{"compound": "(Ga, Nb):ZrO2, antipolar orthorhombic Pbca, Ga/(all cations) = 6.25%, Nb/(all cations) = 6.25%", "system": "cell and ions relaxed to zero stress, single Zr28Ga2Nb2O64 SQS cell", "method": "r²SCAN+rVV10", "effective coordination number (ECN) of O": 3.4, "d_mean(O), bond length [Å]": 2.130}
{"compound": "monoclinic HfO2", "system": "Cu_Hf, spin state with total moment 1 μB for defect charge 0 and 2 μB for defect charge -1, metastable form of the defect at charge 0", "method": "DD-r²SCAN", "remark": "the same atoms are lower as another defect; may be a broken-symmetry spin state; the spin is unsure", "mass-weighted displacement ΔQ between charge states 0 and -1 [amu^½ Å]": 3.04, "largest atom displacement on changing charge state, 0/-1 [Å]": 0.12}